Simulation summary

Formula	Space group	Case	Functional	Remark	Result
amorphous La2Si2O7	-	one Kr atom, at one cell's bottleneck, in a ring of 5 La and 5 O atoms, centred 1.63 Å from the nearest atom of the undisturbed glass, closest contact Kr to O 2.67 Å, at the transition state	r2SCAN+rVV10	a learned potential made the glass; bonds of the glass change; a lower path may be missing; the top is approximate, as no saddle converged	net charge on the Kr atom by Bader partitioning 0.02 e; Δr_max of the host atoms 1.51 Å; strain energy of the glass network 2.51 eV
antipolar orthorhombic (Pbca) HfO2 with Ba on 6.25% of the cation sites and compensating vacancies on 3.12% of the O sites	-	clamped to the polar phase's (001) plane at 0% biaxial strain, in its own lowest orientation, one quasi-random Hf30Ba2O62 cell	r²SCAN	not checked against measurements	calculated electronic band gap (counting any defect levels) 4.65 eV
tetragonal rutile SnO2	-	Cu substituting for Sn, charge 0, spin 3/2, about C2v symmetry, nucleus: Cu with 6 O at 1.92 to 2.08 Å, part of the defect and with the most spin	DD-PBE0 on HSE06 geometries	transition-metal guests' couplings missed their lab check; the ground state is unsure; the orbital term is left out, and may be large	dipolar ⁶³Cu hyperfine coupling A_dip (A∥ = A_iso + 2A_dip) -12.6 MHz
NbB2	P6/mmm, no. 191	H interstitial defect, lowest-energy site, H coordinated by 1 B	r²SCAN	the real crystal is probably full of vacancies, unlike this ideal one; rough, from a coarse k-mesh	Ω_rel 2.7 Å3